Relaxed structures from a DFT study of these cases:
- an O dangling bond (backed by one Si) with added H near the interface of amorphous SiO2 on monolayer MoS2
- an O dangling bond (backed by one Si) near the interface of amorphous SiO2 on monolayer MoS2

They can include metastable forms and reference structures, such as a clean host or a free molecule. Learned potentials proposed many of the starting structures, and made any amorphous part.

A periodic cell (H7Mo16O86S32Si41, charge +3), relaxed in r2SCAN+rVV10:
182
Lattice="12.6898 0 0 0 10.9897 0 0 0 22.2049" pbc="T T T"
S 1.997 2.445 1.828
S 5.171 2.437 1.826
S 8.34 2.441 1.842
S 3.571 5.18 1.842
S 6.761 5.178 1.84
S 1.99 7.928 1.843
S 5.162 7.93 1.828
S 8.344 7.945 1.839
S 11.508 7.941 1.847
S 0.407 10.674 1.836
S 3.573 10.678 1.822
S 6.757 10.684 1.835
S 9.921 10.679 1.84
S 11.514 2.456 1.919
S 0.395 5.194 1.861
S 9.935 5.197 1.86
Mo 0.455 1.497 3.399
Mo 3.583 1.523 3.373
Mo 6.747 1.526 3.387
Mo 9.888 1.498 3.408
Mo 1.988 4.269 3.398
Mo 5.164 4.263 3.384
Mo 8.344 4.268 3.399
Mo 11.508 4.322 3.449
Mo 0.41 7.03 3.403
Mo 3.578 7.017 3.386
Mo 6.753 7.019 3.377
Mo 9.914 7.034 3.402
Mo 1.996 9.761 3.385
Mo 5.162 9.765 3.376
Mo 8.334 9.766 3.4
Mo 11.505 9.777 3.398
S 2.024 2.433 4.942
S 5.161 2.434 4.935
S 11.524 2.398 4.871
S 3.584 5.181 4.938
S 6.748 5.184 4.933
S 2.005 7.942 4.947
S 5.17 7.934 4.916
S 8.318 7.938 4.94
S 11.507 7.953 4.947
S 3.584 10.687 4.92
S 6.734 10.686 4.926
S 8.321 2.438 4.958
S 0.43 5.214 4.972
S 9.894 5.219 4.966
S 0.422 10.667 4.954
S 9.912 10.672 4.958
O 11.513 2.137 6.419
O 9.64 8.974 7.485
O 4.544 9.444 7.508
O 11.25 4.432 7.569
H 10.34 8.339 7.732
Si 11.993 3.03 7.808
O 0.919 3.101 7.801
H 4.225 8.599 7.844
O 7.186 9.769 7.804
O 11.446 7.022 8.281
Si 5.722 10.118 8.426
O 5.438 0.72 8.467
H 12.258 7.39 8.647
Si 8.453 9.105 8.592
O 3.298 2.248 8.663
Si 11.064 5.515 8.801
O 11.484 2.216 9.093
Si 1.772 2.47 9.082
O 9.516 5.46 9.198
O 8.101 7.659 9.2
Si 4.746 1.895 9.346
O 5.696 3.189 9.298
O 1.047 1.031 9.393
O 6.822 5.451 9.421
Si 8.192 6.191 9.83
O 8.825 10.059 9.819
O 12.164 5.013 9.853
O 5.724 9.474 9.894
Si 12.249 1.12 10.08
O 4.223 5.196 10.093
O 11.3 10.81 10.113
Si 5.704 4.554 10.169
O 1.544 3.479 10.338
O 1.812 6.09 10.341
O 3.874 7.722 10.449
Si 0.816 4.877 10.751
Si 9.816 10.817 10.816
O 4.541 1.566 10.907
Si 3.329 6.275 10.894
O 9.314 1.368 10.959
Si 4.642 9.014 11.004
O 3.541 10.184 11.174
O 8.306 6.105 11.435
O 12.548 1.556 11.614
O 6.002 4.423 11.75
Si 3.841 0.575 11.98
O 10.782 5.999 11.973
O 9.356 3.712 12.116
O 7.156 2.222 12.28
Si 8.782 2.206 12.25
O 0.433 5.041 12.319
O 9.813 10.135 12.289
O 0.827 10.16 12.265
O 2.442 1.238 12.434
Si 9.366 5.317 12.371
O 5.479 8.773 12.364
O 3.343 6.11 12.505
Si 0.896 0.766 12.6
O 0.026 7.67 12.61
Si 12.105 6.201 12.889
Si 6.24 3.377 12.954
O 4.879 0.191 13.165
Si 0.847 8.889 13.274
O 7.415 10.368 13.354
O 2.383 8.374 13.498
Si 5.873 9.923 13.461
O 9.224 1.34 13.561
O 4.837 2.889 13.601
Si 8.982 10.712 13.585
O 9.136 5.585 13.931
Si 2.961 6.898 13.877
O 0.435 1.01 14.12
O 7.076 4.015 14.195
O 11.642 6.124 14.439
O 1.776 6.162 14.73
O 0.203 9.419 14.675
O 4.307 6.989 14.78
O 5.622 9.305 14.92
O 9.529 10.083 14.951
Si 4.259 3.021 15.117
O 2.997 3.996 15.111
Si 10.143 6.11 15.077
Si 0.405 10.901 15.319
O 9.49 7.519 15.514
O 3.816 1.573 15.661
Si 6.968 3.835 15.805
Si 1.961 4.987 15.84
Si 4.946 8.099 15.761
O 5.384 3.656 16.11
Si 9.413 9 16.141
O 1.819 10.906 16.093
O 11.945 0.364 16.321
O 7.742 2.477 16.275
O 0.667 4.099 16.299
O 10.197 5.109 16.346
O 7.612 5.053 16.668
O 3.764 8.744 16.665
Si 2.819 0.977 16.78
O 6.086 7.535 16.787
O 8.029 9.283 16.967
O 10.704 9.074 17.106
O 2.559 5.639 17.21
O 9.757 1.214 17.401
O 1.993 2.158 17.508
Si 9.041 5 17.477
Si 11.323 0.978 17.669
Si 8.503 2.178 17.686
Si 0.746 3.191 17.667
Si 6.83 8.564 17.82
O 3.696 0.176 17.873
O 12.092 2.365 18.017
Si 3.98 9.581 18.034
O 9.072 3.59 18.271
O 5.589 9.485 18.4
H 6.893 0.853 18.54
O 9.297 6.195 18.518
Si 11.319 9.246 18.584
O 0.151 8.678 18.677
O 7.495 1.56 18.792
Si 2.244 5.389 18.794
O 1.117 4.207 18.88
O 11.44 10.856 18.867
H 4.237 4.451 19.116
O 7.574 7.982 19.139
O 2.875 9.011 19.082
O 1.662 6.702 19.527
Si 1.483 8.299 19.543
O 3.605 5.001 19.587
Si 9.039 7.402 19.557
O 10.263 8.48 19.573
O 8.967 6.845 21.092
O 1.207 8.738 21.102
H 8.368 6.1 21.191
H 1.024 9.676 21.208

A periodic cell (H7Mo16O86S32Si41, charge +4, net moment 1 μB), relaxed in r2SCAN+rVV10:
182
Lattice="12.6898 0 0 0 10.9897 0 0 0 22.2049" pbc="T T T"
S 1.99 2.436 1.845
S 5.162 2.427 1.845
S 5.154 7.92 1.848
S 3.565 10.668 1.841
S 8.33 2.432 1.858
S 11.505 2.447 1.937
S 0.387 5.186 1.877
S 3.563 5.171 1.861
S 6.752 5.169 1.859
S 9.926 5.189 1.876
S 1.981 7.919 1.863
S 8.334 7.935 1.857
S 11.5 7.932 1.865
S 0.399 10.664 1.854
S 6.748 10.674 1.853
S 9.911 10.669 1.856
Mo 0.448 1.488 3.414
Mo 3.574 1.514 3.391
Mo 6.739 1.517 3.404
Mo 9.878 1.488 3.423
Mo 1.978 4.26 3.415
Mo 5.155 4.253 3.403
Mo 8.336 4.258 3.416
Mo 0.4 7.021 3.421
Mo 3.569 7.008 3.406
Mo 6.745 7.01 3.397
Mo 9.906 7.026 3.42
Mo 1.988 9.752 3.405
Mo 5.153 9.755 3.395
Mo 8.325 9.757 3.418
Mo 11.496 9.769 3.415
Mo 11.499 4.315 3.463
S 11.515 2.389 4.884
S 5.162 7.925 4.934
S 3.576 10.678 4.938
S 6.726 10.677 4.942
S 2.015 2.424 4.958
S 5.153 2.424 4.953
S 8.314 2.428 4.974
S 0.421 5.204 4.988
S 3.574 5.171 4.956
S 6.741 5.173 4.951
S 9.886 5.209 4.982
S 1.995 7.933 4.966
S 8.311 7.929 4.957
S 11.498 7.945 4.963
S 0.413 10.66 4.971
S 9.904 10.664 4.974
O 11.502 2.133 6.43
O 9.638 8.964 7.48
O 4.536 9.432 7.515
O 11.252 4.437 7.568
H 10.34 8.333 7.731
Si 11.992 3.034 7.811
O 0.918 3.101 7.797
O 7.18 9.755 7.793
H 4.212 8.593 7.86
O 11.451 7.028 8.277
Si 5.72 10.112 8.42
O 5.439 0.716 8.453
H 12.268 7.396 8.633
Si 8.452 9.105 8.585
O 3.3 2.246 8.654
Si 11.07 5.522 8.799
O 11.485 2.224 9.1
Si 1.774 2.472 9.076
O 9.524 5.467 9.203
O 8.106 7.667 9.216
Si 4.749 1.893 9.329
O 5.699 3.187 9.275
O 1.05 1.033 9.392
O 6.83 5.453 9.409
Si 8.197 6.194 9.829
O 8.822 10.078 9.8
O 12.168 5.017 9.852
O 5.732 9.482 9.895
Si 12.254 1.124 10.076
Si 5.708 4.553 10.142
O 4.229 5.197 10.08
O 11.304 10.814 10.11
O 1.551 3.48 10.332
O 1.817 6.093 10.337
O 3.879 7.725 10.437
Si 0.822 4.877 10.744
Si 9.818 10.819 10.8
O 4.554 1.57 10.896
Si 3.336 6.277 10.88
O 9.319 1.373 10.959
Si 4.644 9.017 10.995
O 3.544 10.187 11.167
O 8.303 6.095 11.437
O 12.55 1.56 11.614
O 6.01 4.405 11.725
Si 3.848 0.579 11.966
O 10.786 6.006 11.976
O 9.371 3.712 12.131
O 7.171 2.223 12.307
Si 8.799 2.208 12.25
O 0.44 5.041 12.315
O 9.81 10.133 12.273
O 0.834 10.166 12.259
O 2.451 1.245 12.428
Si 9.373 5.321 12.368
O 5.472 8.772 12.363
O 3.36 6.112 12.494
Si 0.905 0.772 12.589
O 0.032 7.671 12.608
Si 6.237 3.386 12.944
Si 12.116 6.201 12.884
O 4.885 0.199 13.156
Si 0.857 8.891 13.261
O 7.413 10.361 13.353
O 2.394 8.379 13.486
Si 5.867 9.923 13.455
O 9.223 1.33 13.564
O 4.84 2.892 13.598
Si 8.981 10.696 13.571
O 9.142 5.585 13.935
Si 2.971 6.903 13.859
O 0.45 1.015 14.116
O 7.062 4.047 14.184
O 11.655 6.116 14.438
O 1.784 6.165 14.712
O 0.218 9.419 14.668
O 4.309 6.99 14.777
O 5.615 9.316 14.919
O 9.536 10.065 14.935
Si 4.26 3.024 15.109
O 2.992 3.99 15.106
Si 10.16 6.1 15.077
Si 0.415 10.899 15.306
O 9.503 7.505 15.527
O 3.828 1.58 15.672
Si 6.965 3.862 15.793
Si 1.961 4.997 15.824
Si 4.944 8.104 15.755
O 5.382 3.67 16.104
Si 9.416 8.995 16.133
O 1.827 10.915 16.089
O 11.953 0.358 16.311
O 7.725 2.488 16.255
O 0.667 4.106 16.282
O 10.204 5.101 16.348
O 7.617 5.065 16.665
O 3.764 8.747 16.667
Si 2.82 0.985 16.784
O 6.085 7.538 16.781
O 8.034 9.284 16.958
O 10.711 9.078 17.095
O 2.563 5.642 17.195
O 9.753 1.221 17.354
O 1.987 2.166 17.503
Si 9.045 5.003 17.479
Si 11.32 0.988 17.644
Si 8.498 2.18 17.66
Si 0.739 3.199 17.652
Si 6.835 8.565 17.813
O 3.695 0.183 17.877
O 12.083 2.375 17.994
Si 3.988 9.586 18.033
O 9.06 3.584 18.259
O 5.599 9.497 18.39
H 6.917 0.806 18.511
O 9.305 6.19 18.524
Si 11.309 9.255 18.581
O 0.154 8.722 18.679
O 7.494 1.538 18.754
Si 2.232 5.404 18.775
O 1.104 4.223 18.862
O 11.406 10.872 18.851
H 4.263 4.541 19.105
O 7.576 7.977 19.128
O 2.881 9.024 19.083
O 1.64 6.722 19.491
Si 1.483 8.322 19.544
O 3.58 5.014 19.588
Si 9.038 7.4 19.559
O 10.26 8.483 19.564
O 8.97 6.857 21.095
O 1.218 8.735 21.106
H 8.373 6.112 21.209
H 1.123 9.681 21.25

A periodic cell (H7Mo16O86S32Si41, net moment 1 μB), relaxed in r2SCAN+rVV10:
182
Lattice="12.6898 0 0 0 10.9897 0 0 0 22.2049" pbc="T T T"
S 2.053 2.6 1.696
S 5.237 2.597 1.687
S 8.412 2.594 1.7
S 11.577 2.596 1.711
S 0.468 5.343 1.705
S 3.642 5.337 1.693
S 6.829 5.337 1.687
S 10 5.342 1.705
S 2.065 8.084 1.719
S 5.233 8.089 1.687
S 8.411 8.101 1.696
S 11.576 8.091 1.699
S 0.468 10.84 1.698
S 3.642 10.84 1.684
S 6.821 10.841 1.691
S 9.992 10.836 1.698
Mo 3.649 1.684 3.239
Mo 6.819 1.683 3.249
Mo 5.234 4.426 3.244
Mo 6.826 7.173 3.237
Mo 5.23 9.928 3.243
Mo 0.48 1.671 3.264
Mo 9.988 1.669 3.265
Mo 2.061 4.427 3.258
Mo 8.41 4.425 3.256
Mo 11.577 4.436 3.268
Mo 0.471 7.175 3.26
Mo 3.653 7.165 3.25
Mo 9.987 7.18 3.255
Mo 2.062 9.928 3.251
Mo 8.402 9.921 3.256
Mo 11.576 9.923 3.259
S 2.076 2.593 4.809
S 5.231 2.597 4.803
S 8.399 2.595 4.817
S 11.576 2.563 4.792
S 0.481 5.349 4.823
S 3.654 5.338 4.81
S 6.819 5.344 4.802
S 9.979 5.356 4.816
S 2.068 8.093 4.81
S 5.243 8.084 4.784
S 8.393 8.087 4.807
S 11.575 8.095 4.814
S 0.483 10.828 4.817
S 6.809 10.843 4.804
S 9.979 10.828 4.814
S 3.647 10.851 4.797
O 11.484 1.721 6.667
H 4.728 8.684 7.066
O 4.583 9.538 7.484
O 11.206 4.196 7.603
O 9.712 9.054 7.573
H 10.327 8.306 7.671
Si 11.928 2.757 7.82
H 12.229 7.053 7.834
O 0.871 2.974 7.883
O 7.232 9.8 7.891
O 11.312 6.842 8.034
Si 5.744 10.113 8.451
O 5.435 0.699 8.62
Si 8.5 9.097 8.629
Si 11.03 5.372 8.7
O 3.276 2.222 8.799
Si 1.725 2.422 9.152
O 9.502 5.383 9.212
O 8.124 7.615 9.154
O 11.504 2.198 9.305
Si 4.725 1.878 9.449
O 5.686 3.165 9.396
O 6.79 5.44 9.452
O 1.068 0.973 9.58
O 12.136 5.083 9.837
Si 8.194 6.156 9.794
O 5.709 9.408 9.906
O 8.834 9.953 9.954
Si 12.256 1.086 10.222
Si 5.695 4.545 10.226
O 4.21 5.169 10.182
O 11.319 10.758 10.271
O 1.494 3.465 10.396
O 1.794 6.072 10.405
O 3.839 7.692 10.579
Si 0.758 4.869 10.741
Si 9.821 10.755 10.909
O 9.285 1.303 11.04
O 4.548 1.572 11.029
Si 3.297 6.239 10.967
Si 4.645 8.99 11.03
O 3.56 10.172 11.239
O 8.281 6.092 11.413
O 12.536 1.515 11.775
O 6.01 4.414 11.816
O 10.737 5.994 11.995
Si 3.846 0.551 12.061
O 9.319 3.689 12.155
O 7.135 2.186 12.333
Si 8.761 2.175 12.3
O 0.375 5.019 12.326
Si 9.32 5.306 12.36
O 5.497 8.758 12.394
O 0.844 10.125 12.377
O 9.812 10.109 12.407
O 2.453 1.2 12.551
O 3.304 6.043 12.585
Si 0.91 0.73 12.714
O 12.686 7.644 12.685
Si 12.06 6.171 12.904
Si 6.218 3.342 12.997
O 4.866 0.146 13.262
Si 0.83 8.842 13.36
O 7.401 10.357 13.44
Si 5.867 9.88 13.515
O 9.198 1.337 13.637
O 4.813 2.841 13.638
O 2.359 8.314 13.597
Si 8.965 10.707 13.67
O 9.057 5.597 13.917
Si 2.929 6.831 13.95
O 0.476 0.957 14.249
O 7.039 3.956 14.262
O 11.581 6.074 14.454
O 1.742 6.101 14.809
O 0.182 9.361 14.767
O 4.277 6.924 14.856
O 5.627 9.223 14.962
Si 4.212 2.945 15.144
O 2.948 3.917 15.122
Si 10.074 6.082 15.071
O 9.486 10.085 15.051
Si 0.386 10.835 15.425
O 9.448 7.498 15.53
O 3.749 1.497 15.676
Si 4.928 8.044 15.818
Si 6.911 3.761 15.866
Si 1.937 4.903 15.89
O 5.327 3.564 16.156
Si 9.376 8.961 16.201
O 1.776 10.82 16.245
O 7.706 2.421 16.345
O 10.106 5.055 16.32
O 11.898 0.312 16.385
O 0.636 4.032 16.359
O 7.534 4.994 16.725
O 3.756 8.718 16.711
Si 2.799 0.92 16.847
O 6.056 7.476 16.855
O 7.992 9.224 17.034
O 10.665 9.02 17.158
O 2.579 5.518 17.253
O 9.729 1.183 17.475
Si 8.987 4.967 17.489
O 1.991 2.116 17.57
Si 11.29 0.92 17.743
Si 0.729 3.132 17.734
Si 8.476 2.147 17.756
O 3.72 0.145 17.922
Si 6.802 8.5 17.894
O 12.081 2.299 18.081
Si 3.963 9.543 18.094
O 9.052 3.571 18.302
O 9.272 6.192 18.478
O 5.568 9.427 18.469
O 0.122 8.613 18.646
Si 11.293 9.185 18.637
H 6.901 0.817 18.674
Si 2.238 5.326 18.844
O 7.475 1.56 18.88
O 1.099 4.154 18.935
O 11.4 10.792 18.925
O 2.848 8.979 19.119
O 7.543 7.915 19.206
H 4.096 4.203 19.38
O 1.666 6.675 19.489
Si 9.017 7.329 19.601
Si 1.436 8.271 19.552
O 10.242 8.405 19.61
O 3.577 4.956 19.672
O 1.018 8.773 21.026
O 8.982 6.728 21.097
H 8.235 6.18 21.351
H 1.6 8.587 21.773

A periodic cell (H7Mo16O86S32Si41, charge +1), relaxed in r2SCAN+rVV10:
182
Lattice="12.6898 0 0 0 10.9897 0 0 0 22.2049" pbc="T T T"
S 2.027 2.462 1.794
S 5.204 2.456 1.784
S 8.371 2.456 1.804
S 0.426 5.202 1.832
S 3.604 5.194 1.801
S 6.794 5.195 1.796
S 9.968 5.205 1.829
S 2.026 7.936 1.822
S 5.196 7.942 1.789
S 11.54 7.947 1.816
S 8.374 7.956 1.807
S 0.436 10.685 1.8
S 3.606 10.692 1.782
S 6.787 10.696 1.794
S 9.953 10.688 1.805
S 11.543 2.466 1.873
Mo 3.62 1.541 3.336
Mo 5.199 4.281 3.35
Mo 6.786 7.031 3.347
Mo 5.194 9.781 3.343
Mo 0.484 1.507 3.371
Mo 6.78 1.542 3.35
Mo 9.92 1.51 3.378
Mo 2.027 4.283 3.371
Mo 8.371 4.284 3.369
Mo 11.542 4.326 3.425
Mo 0.441 7.035 3.379
Mo 3.618 7.024 3.358
Mo 9.946 7.042 3.374
Mo 2.028 9.779 3.357
Mo 8.365 9.777 3.367
Mo 11.541 9.782 3.37
S 11.553 2.399 4.831
S 2.064 2.444 4.915
S 5.195 2.451 4.907
S 8.345 2.452 4.93
S 3.623 5.195 4.919
S 6.775 5.202 4.912
S 9.919 5.232 4.941
S 5.205 7.945 4.896
S 8.345 7.948 4.921
S 2.043 7.953 4.922
S 11.539 7.958 4.93
S 0.455 10.673 4.93
S 3.616 10.708 4.894
S 6.763 10.702 4.902
S 9.939 10.679 4.931
S 0.468 5.223 4.952
O 11.545 2.117 6.4
H 4.554 8.579 7.396
O 4.556 9.531 7.528
O 11.251 4.393 7.59
O 9.708 9.066 7.571
H 10.371 8.376 7.747
Si 11.996 2.984 7.769
O 0.922 3.09 7.831
O 7.218 9.793 7.861
O 11.414 6.996 8.287
H 12.322 7.291 8.414
Si 5.746 10.134 8.451
O 5.457 0.73 8.559
Si 8.49 9.13 8.628
O 3.304 2.255 8.714
Si 11.062 5.483 8.794
O 11.49 2.18 9.078
Si 1.769 2.468 9.1
O 9.519 5.435 9.223
O 8.143 7.662 9.197
O 5.699 3.209 9.336
O 1.062 1.022 9.433
Si 4.75 1.914 9.391
O 6.816 5.481 9.432
Si 8.205 6.198 9.822
O 12.151 5.008 9.877
O 5.737 9.46 9.917
O 8.808 10.044 9.912
Si 12.25 1.112 10.08
O 4.221 5.222 10.11
Si 5.702 4.584 10.179
O 11.304 10.798 10.155
O 1.543 3.476 10.366
O 1.799 6.089 10.365
O 3.839 7.744 10.506
Si 0.804 4.87 10.76
Si 3.314 6.286 10.912
Si 9.826 10.816 10.859
O 9.336 1.376 10.995
O 4.54 1.615 10.964
Si 4.639 9.032 11.011
O 3.554 10.218 11.186
O 8.302 6.117 11.435
O 12.538 1.56 11.623
O 6 4.457 11.765
Si 3.84 0.6 12.008
O 10.778 6.02 11.982
O 9.365 3.728 12.141
O 7.16 2.247 12.27
Si 8.786 2.223 12.267
O 0.423 5.04 12.335
O 0.832 10.166 12.278
O 9.828 10.16 12.348
Si 9.362 5.337 12.371
O 5.464 8.79 12.386
O 2.433 1.244 12.474
O 3.33 6.101 12.525
Si 0.885 0.774 12.608
O 0.031 7.674 12.618
Si 12.103 6.208 12.894
Si 6.242 3.397 12.95
O 4.869 0.202 13.201
Si 0.847 8.894 13.283
O 7.405 10.383 13.379
O 2.38 8.377 13.518
Si 5.862 9.933 13.482
O 9.2 1.367 13.595
O 4.845 2.892 13.598
Si 8.969 10.738 13.621
O 9.122 5.619 13.929
Si 2.955 6.899 13.889
O 0.401 1.01 14.125
O 7.074 4.029 14.196
O 11.633 6.141 14.444
O 1.77 6.164 14.744
O 0.194 9.42 14.682
O 4.302 6.992 14.791
O 5.615 9.308 14.942
O 9.501 10.116 14.996
Si 4.254 3.029 15.107
O 2.964 3.966 15.059
Si 10.132 6.133 15.077
Si 0.404 10.902 15.325
O 9.484 7.544 15.516
O 3.843 1.58 15.669
Si 6.949 3.856 15.807
Si 1.96 4.963 15.826
Si 4.935 8.101 15.779
O 5.359 3.703 16.094
O 1.844 10.903 16.051
Si 9.399 9.014 16.169
O 7.709 2.496 16.282
O 0.655 4.1 16.294
O 10.181 5.121 16.335
O 11.97 0.359 16.352
O 7.599 5.074 16.663
O 3.751 8.738 16.683
Si 2.827 0.973 16.765
O 6.073 7.532 16.803
O 8.011 9.279 16.995
O 10.689 9.091 17.126
O 2.609 5.575 17.186
O 9.758 1.254 17.351
O 1.979 2.145 17.477
Si 9.028 5.019 17.473
Si 11.309 0.992 17.675
Si 8.495 2.193 17.678
Si 0.745 3.187 17.661
Si 6.813 8.556 17.847
O 3.69 0.173 17.867
O 12.084 2.378 18.016
Si 3.964 9.58 18.055
O 9.059 3.609 18.262
O 5.574 9.481 18.416
O 9.291 6.226 18.492
H 6.927 0.838 18.566
Si 11.293 9.273 18.613
O 0.126 8.715 18.675
O 7.515 1.562 18.796
Si 2.259 5.385 18.773
O 1.143 4.193 18.868
O 11.382 10.884 18.881
O 2.865 9.019 19.102
O 7.549 7.966 19.161
H 4.187 4.371 19.261
O 1.645 6.72 19.413
Si 1.451 8.316 19.533
O 3.604 5.049 19.609
Si 9.025 7.398 19.575
O 10.235 8.489 19.579
O 1.09 8.761 21.048
O 8.983 6.829 21.09
H 8.292 6.192 21.29
H 1.736 8.573 21.735

A periodic cell (H7Mo16O86S32Si41, charge -1), relaxed in r2SCAN+rVV10:
182
Lattice="12.6898 0 0 0 10.9897 0 0 0 22.2049" pbc="T T T"
S 0.681 0.201 1.621
S 3.852 0.206 1.609
S 7.032 0.204 1.6
S 10.215 0.197 1.606
S 5.447 2.945 1.604
S 8.627 2.94 1.603
S 11.796 2.942 1.6
S 2.27 2.951 1.611
S 0.694 5.703 1.609
S 3.856 5.691 1.605
S 7.039 5.682 1.593
S 10.217 5.692 1.606
S 2.276 8.449 1.641
S 5.444 8.445 1.596
S 8.633 8.45 1.592
S 11.79 8.448 1.621
Mo 7.045 7.523 3.134
Mo 0.685 2.033 3.172
Mo 3.862 2.036 3.163
Mo 7.037 2.033 3.16
Mo 10.212 2.025 3.166
Mo 2.276 4.78 3.169
Mo 5.448 4.777 3.155
Mo 8.628 4.772 3.155
Mo 11.796 4.777 3.151
Mo 0.683 7.527 3.176
Mo 3.866 7.519 3.162
Mo 10.204 7.525 3.161
Mo 2.272 10.287 3.178
Mo 5.446 10.28 3.157
Mo 8.622 10.274 3.152
Mo 11.787 10.279 3.184
S 0.68 0.212 4.746
S 3.865 0.212 4.724
S 7.035 0.201 4.716
S 10.19 0.201 4.73
S 2.277 2.948 4.726
S 8.627 2.944 4.722
S 5.452 2.951 4.718
S 11.79 2.952 4.708
S 0.681 5.689 4.729
S 3.868 5.692 4.721
S 7.042 5.697 4.703
S 10.206 5.687 4.714
S 2.278 8.444 4.728
S 5.468 8.431 4.685
S 8.611 8.439 4.703
S 11.781 8.44 4.734
O 11.421 1.347 6.882
H 4.753 8.741 6.874
H 11.999 6.698 7.394
O 4.536 9.469 7.465
O 11.097 3.957 7.636
O 9.666 8.921 7.613
H 10.261 8.152 7.684
Si 11.814 2.482 7.855
O 0.777 2.814 7.915
O 11.181 6.617 7.895
O 7.183 9.701 7.918
Si 5.687 10.012 8.457
O 5.382 0.592 8.682
Si 10.944 5.181 8.659
Si 8.448 8.98 8.651
O 3.199 2.102 8.85
Si 1.633 2.305 9.178
O 9.432 5.259 9.243
O 8.045 7.5 9.174
O 5.61 3.054 9.441
Si 4.646 1.768 9.491
O 11.478 2.173 9.478
O 6.714 5.326 9.484
O 1.018 0.863 9.691
O 12.058 5.027 9.825
Si 8.128 6.039 9.806
O 5.621 9.274 9.898
O 8.784 9.822 9.989
O 4.136 5.06 10.226
Si 12.199 1.006 10.311
Si 5.621 4.436 10.262
O 11.267 10.668 10.346
O 1.429 3.379 10.412
O 1.716 5.978 10.442
O 3.764 7.576 10.645
Si 0.666 4.77 10.727
Si 9.76 10.643 10.937
Si 3.214 6.121 11.007
Si 4.584 8.877 11.048
O 9.185 1.177 11.075
O 4.488 1.466 11.079
O 3.506 10.061 11.279
O 8.199 5.981 11.431
O 12.476 1.398 11.883
O 5.935 4.301 11.857
O 10.65 5.9 12.02
Si 3.791 0.439 12.102
O 9.24 3.578 12.184
Si 8.688 2.062 12.33
O 0.284 4.909 12.324
O 7.061 2.072 12.388
Si 9.239 5.197 12.373
O 5.462 8.656 12.402
O 0.797 10.006 12.449
O 9.747 9.996 12.442
O 2.406 1.082 12.619
O 3.222 5.91 12.629
O 12.613 7.531 12.737
Si 0.865 0.613 12.784
Si 11.981 6.054 12.917
Si 6.14 3.23 13.036
O 4.811 0.028 13.304
Si 0.766 8.718 13.415
Si 5.815 9.764 13.536
O 7.344 10.251 13.489
O 9.139 1.233 13.671
O 4.739 2.721 13.683
O 2.291 8.182 13.657
Si 8.911 10.602 13.701
O 8.971 5.486 13.934
Si 2.855 6.695 13.992
O 0.46 0.83 14.332
O 6.952 3.847 14.309
O 11.502 5.939 14.472
O 0.122 9.231 14.83
O 1.673 5.968 14.862
O 4.207 6.788 14.898
O 5.572 9.084 14.975
Si 9.995 5.961 15.082
O 9.432 9.979 15.086
Si 4.138 2.806 15.188
O 2.884 3.791 15.184
O 9.382 7.385 15.544
Si 0.325 10.702 15.491
O 3.654 1.359 15.71
Si 4.865 7.92 15.84
Si 6.838 3.629 15.908
Si 1.869 4.775 15.945
O 5.26 3.399 16.21
Si 9.312 8.844 16.222
O 10.017 4.938 16.337
O 11.816 0.188 16.425
O 7.656 2.298 16.376
O 0.568 3.902 16.414
O 1.69 10.683 16.355
O 3.701 8.614 16.729
O 7.448 4.863 16.774
Si 2.728 0.796 16.906
O 5.989 7.354 16.884
O 7.925 9.105 17.052
O 10.594 8.892 17.189
O 2.506 5.39 17.311
O 9.66 1.051 17.542
Si 8.912 4.849 17.519
O 1.936 2.002 17.633
Si 11.224 0.786 17.793
Si 8.414 2.03 17.796
Si 0.662 3.005 17.79
Si 6.738 8.382 17.916
O 3.67 0.032 17.969
O 12.02 2.162 18.133
Si 3.905 9.425 18.12
O 8.998 3.454 18.331
O 9.202 6.075 18.502
O 5.508 9.309 18.494
H 6.829 0.712 18.72
O 0.057 8.464 18.653
Si 11.231 9.044 18.665
O 7.397 1.462 18.915
Si 2.165 5.198 18.903
O 1.021 4.031 18.991
O 11.345 10.649 18.964
O 2.786 8.85 19.134
O 7.476 7.803 19.23
H 3.971 4.016 19.509
O 1.606 6.555 19.539
Si 8.943 7.205 19.635
Si 1.371 8.152 19.575
O 10.183 8.265 19.64
O 3.499 4.821 19.734
O 0.939 8.69 21.025
O 8.888 6.603 21.121
H 8.078 6.216 21.466
H 1.547 8.627 21.775
